DFT results

Crystal	Symmetry	System	Functional	Remark	Result
WC	P-6m2	Ge migration by the vacancy mechanism, on C's site, paired with a vacancy of C	PBEsol on r²SCAN geometries	not checked against measurements; activation energies built on it missed their lab check	activation energy for migration within the (001) plane 3.55 eV; upper-bound activation energy for migration in three dimensions 6.13 eV; peak energy of the highest impurity–vacancy exchange step, measured from the most strongly bound impurity–vacancy pair 3.06 eV
MoP	P-6m2	Ta diffusion by exchange with a vacancy, Mo-site substitutional–vacancy pair, vacancy also on the Mo site	DFT-r2SCAN	not checked against measurements; a structure wasn't relaxed in its final electronic state; activation energies built on it missed their lab check	activation energy for migration within the (001) plane 4.12 eV; upper-bound activation energy for migration in three dimensions 5.78 eV; peak energy of the highest impurity–vacancy exchange step, measured from the most strongly bound impurity–vacancy pair 4.05 eV
Ti2CN	I41/amd	Os diffusion by exchange with a vacancy, alloy with ordered site occupancy, diffusing atom at a Ti lattice site, forming a pair with a missing Ti atom	RPBE on r²SCAN geometries	not checked against measurements; activation energies built on it missed their lab check	E_m along [100] 3.92 eV; upper-bound activation energy for migration in three dimensions 4.10 eV; peak energy of the highest impurity–vacancy exchange step, measured from the most strongly bound impurity–vacancy pair 3.62 eV
W2C	P-31m	Sn diffusion by exchange with a vacancy, W-site substitutional–vacancy pair, vacancy also on the W site	DFT-r2SCAN	not checked against measurements; activation energies built on it missed their lab check	activation energy for migration within the (001) plane 3.72 eV; upper-bound activation energy for migration in three dimensions 4.05 eV; peak energy of the highest impurity–vacancy exchange step, measured from the most strongly bound impurity–vacancy pair 3.72 eV